intermetallic La4PdNi(101) surface (P4/mcc, tetragonal), 7.1 Å film; HSE03; work function φ: 2.86 eV
PdAuIn2, (110) film, about 12 Å thick, with Cu for the outermost In; HSE; work function φ: 4.65 eV
SrAl2H2 (P-3m1), (11-20) surface, 13.5 Å film; vdW-DF-C09; work function φ: 3.40 eV
TaV2N (tantalum vanadium nitride) (C2/m, monoclinic), (010)-oriented surface, 4.4 Å film; GGA-PBEsol; work function φ: 4.29 eV